DFT results

Q: What does HSE06-D3(BJ)//r2SCAN+rVV10 give for the reaction SiHCl(g) + H* → SiH2Cl* (insertion in a surface bond) at a surface C atom on H-covered 4H-SiC(000-1) (0.98 nm² cell) (remark: not checked against measurements)?
A: The adsorption energy before reaction (negative if bound) is -0.54 eV and the reaction energy with the separated reactants as the zero of energy, to the product is -2.76 eV.

Q: What does RPBE ΔSCF on r2SCAN+rVV10 geometries give for an S atom (in CH3OS; bonded to O and C, and to 2 Mo of the surface) of reacted MeSO3H (split into CH3OS (on Mo), O (on Mo) and OH (on Mo)) on adsorbate-free Mo(110) (coverage 0.89 × 10¹⁴ cm⁻²) (remark: not checked against measurements; other products may be lower)?
A: The core-level S 2p3/2 binding-energy shift (relative to S bonded to 3 O and C in gaseous MeSO3H, after adding the adsorbate-free surface's work function) is -5.73 eV.

Task: estimate the r2SCAN-D4//ωB97X-D3(BJ) result for the vapor-phase conversion of ZrF4 and SiH3 into ZrF3 and SiH3F by an abstraction mechanism (remark: the same calculation in ωB97M-V missed its lab check on activation energies; the saddle lies below the separated products).
Answer: activation enthalpy ΔH‡ at 298 K for the doublet pathway from isolated reactants 28.9 kJ/mol

Q: What does r2SCAN ΔSCF give for N on O's site in ZrSiO4 in I41/amd (charge -1, atom: O with 1 Si at 1.64 Å and 2 Zr at 2.08 to 2.32 Å, 2.5 Å from the defect) (remark: such values missed their lab check)?
A: The change in oxygen 1s binding energy from its perfect-crystal value is -0.63 eV, the initial-state component of the oxygen 1s XPS chemical shift, referenced to the defect-free host is -0.53 eV and the core-hole screening component of the oxygen 1s XPS chemical shift vs. the defect-free crystal is -0.10 eV.

Task: estimate the HSE06 + Boltzmann transport with a constant mean free path result for Pd5HgSe in P4/mmm, No. 123 (relaxed using the r2SCAN functional) (remark: the same calculation in r2SCAN missed its lab check; a component's sign depends on the scattering that is assumed).
Answer: ordinary RH at 295 K (H ∥ a, low-field limit, negative if electron-like) 9.99 ×10⁻¹⁰ m³/C, low-field ordinary Hall coefficient RH at 295 K for B ∥ c 0.191 ×10⁻¹⁰ m³/C and direction-averaged ordinary low-field Hall coefficient RH at 295 K (negative for electrons) 6.72 ×10⁻¹⁰ m³/C

Task: estimate the r2SCAN+rVV10 result for fluorinated α-Al2O3 (0001) surface with 15.3 bridging F/nm², after uptake of 5.8 HF/nm² (1.37 nm² slab cell) (remark: a rebuilt layer, which a real surface needn't reach; from a provisional projection).
Answer: mean H-O ICOHP for added H bonded to 1 O -9.20 eV and mean ICOBI per H–O bond, added H with 1 O neighbors 0.72

Q: What does rev-vdW-DF2 give for the band of the N-H stretch of NH bonded to Hf and N (one mode per cell) at the reacting site after the step O-HfCl3* + N2H4 → O-HfCl2(NHNH2)* + HCl (earlier: HfCl4 binds at O-H and loses Cl as HCl) on α-cristobalite SiO2(101) with 4.9 single silanols per nm² (1.6 nm² cell) (remark: the product may have lower forms)?
A: The mean internuclear distance r of the bonds taking part in the stretch is 1.024 Å.

Task: estimate the r2SCAN on HSE06 geometries result for Al on Ga's site next to a vacancy of Ga in wurtzite GaN in P63mc (charge -2, spin 1/2, about C1 symmetry).
Answer: total aluminum spin population 0.00 electrons, total gallium spin population -0.02 electrons and total nitrogen spin population 1.02 electrons

Q: What does transition-state theory on rev-vdW-DF2//r2SCAN+rVV10 give for tetrakis(dimethylamido)hafnium adsorbed on a full inhibitor layer of 3-hexyne (bound by hexyne → C6H9* + ½ H2; 3.0 per nm²), less one molecule per cell, on clean platinum (111) surface (1.67 nm² periodic slab, gas held at 10 Pa) (remark: not checked against measurements; with estimated vibrations)?
A: The log10 of the equilibrium fractional coverage by the intact molecule at 250 °C, ignoring reactions is -7.5.

Task: estimate the ωB97M-V//ωB97X-D3(BJ) result for H⁻ formation from gaseous HSCH2CH2SH by electron-induced ion-pair dissociation, leaving a rearranged HSCH2CH2S⁺ fragment (parent molecule: 1,2-ethanedithiol) (remark: not checked against measurements).
Answer: thermodynamic energy threshold E_thr at 0 K 9.57 eV

Task: estimate the optB88-vdW//rev-vdW-DF2 result for AlCl2I adsorbed on Al-terminated θ-CuAl2(001) (remark: the same calculation in rev-vdW-DF2 missed its lab check on binding energies).
Answer: adsorption free energy in the harmonic approximation at 200 °C and 10 Pa -0.77 eV, adsorption free energy in the harmonic approximation at 300 °C and 10 Pa -0.51 eV and adsorption free energy in the harmonic approximation at 400 °C and 10 Pa -0.25 eV

Task: estimate the HISS result for Cl on O's site in amorphous In-Ga oxide (In:Ga = 1:2) (at an O site originally bonded to Ga at 1.84 Å, Ga at 1.88 Å, In at 2.17 Å) (remark: a learned potential made the glass; not checked against measurements; one site in one model; includes a lasting rearrangement of the glass).
Answer: (+/−) charge transition level below the CBM -0.19 eV

Task: estimate the ωB97M-V//ωB97X-D3(BJ) result for the gas-phase dissociation SiH3(NCO)⁻ → SiH3⁻ + NCO (remark: not checked against measurements; the ion is at best metastable).
Answer: 0 K dissociation energy 3.15 eV

Task: estimate the rev-vdW-DF2 result for CHCHCCHCHCHC on Rh(111).
Answer: shortest adsorbate-to-substrate C–Rh bond distance 1.96 Å and longest carbon-carbon bond length in the adsorbate 1.46 Å

Task: estimate the r2SCAN+rVV10//rev-vdW-DF2 result for the reaction CFO* → CF* + O* on Co(0001) (remark: not checked against measurements).
Answer: reaction energy at infinite separation of the adsorbed species -0.31 eV

Task: estimate the RPBE on r2SCAN+rVV10 geometries result for one Ir atom on free-standing single-layer h-BN with one missing B atom, under 6% biaxial tensile strain (remark: the same calculation in r2SCAN+rVV10 missed its lab check).
Answer: E_sheet + E_free atom − E_sheet+atom at the most stable site 8.72 eV, penetration transition-state energy vs. free atom -7.85 eV, energy relative to an adatom on the pristine sheet at its deepest site -7.76 eV and ΔETS for passing through the sheet (ref. adatom on pristine sheet) -6.89 eV

Task: estimate the r2SCAN+rVV10 result for monoclinic (P21/c) ZrO2 with Si on 3.12% of the cation sites and uncompensated vacancies on 1.56% of the O sites (stress-free, one quasi-random Zr31SiO63 cell).
Answer: crystallographic density 5.738 g/cm³ and effective polar optical phonon frequency 357 1/cm

Q: What does HSE06 (relaxed in HSE06) give for the F dopant at the O site of amorphous Ga-Zn-O with cation ratio Ga:Zn = 2:1 (in place of an O atom that was bonded to Ga at 1.80 and 1.84 Å and Zn at 2.13 Å, Fermi level at the bottom of the conduction band, with 1/2 F2 and 1/2 O2 as references) (remark: a learned potential made the glass; not checked against measurements; one site in one model)?
A: The energy required to form the defect in charge state +1 is -0.35 eV.

Q: What does HSE06 + Boltzmann transport with a constant mean free path give for SrSn4 in Cmcm, No. 63 (DFT-r2SCAN optimised structure, a0 < c0 < b0) (remark: the same calculation in r2SCAN missed its lab check)?
A: The apparent carrier density 1/(e·abs(⟨RH⟩)) at 295 K is 10.5 ×10²² cm⁻³ and the ratio of Hall mobility to mean free path (in nm) at 295 K is 0.410 cm²/(V s).

Q: What does r²SCAN give for N-for-O substitution in the Ru(0001)/a-SiO2/Ru(0001) stack (excess O: 1.1 nm⁻²) (in a-SiO2, 4.4 Å from the outermost atomic plane of the electrode at interface 1, coordinated by 2 Si, 10.5×10¹³ cm⁻²) (remark: one site in one model; only its sign was checked against measurements)?
A: The electron barrier shift (positive for an increase in effective work function) is 1.62 eV.

Q: What does r²SCAN give for H_O in low-density a-InGaZnO4 (4.75 g/cm³) (q = +1, d(H–Ga) = 1.60 Å, d(H–Zn) = 2.03 Å, d_min(H···O) = 2.49 Å) (remark: a learned potential made the glass; this method's wavenumbers just missed their lab check)?
A: The highest harmonic vibrational frequency of H is 1690 1/cm and the Bader charge of the hydrogen atom is -0.44 e.

Task: estimate the ωB97M-V//ωB97X-D3(BJ) result for the gas-phase dissociative electron attachment e⁻ + SnMe3(OSiMe3) → SnMe3 + OSiMe3⁻ (remark: not checked against measurements).
Answer: thermodynamic energy threshold E_thr at 0 K 1.45 eV

Q: What does LAK on r2SCAN geometries give for an In atom (bonded to 5 O; 3.94 Å from the defect) at an O vacancy holding one H (charge +1; as H on metal; the missing O was bonded to 3 In; nearest metals In at 1.6 Å, In at 2.2 Å, In at 2.4 Å, In at 3.1 Å and In at 3.8 Å) in glassy In2O3 (remark: such values missed their lab check, which had only other elements; a learned potential made the glass; includes a lasting rearrangement of the glass)?
A: The QCC C_Q for In-115 is 271 MHz.

Task: estimate the PBEsol on r2SCAN geometries result for Si on Ti's site at the top of the slip by 1/2[1-10] on (110) in TiN in Fm-3m (remark: not checked against measurements; the reference site may not be converged).
Answer: segregation energy at the site closest to the fault plane (negative = bound) -0.212 eV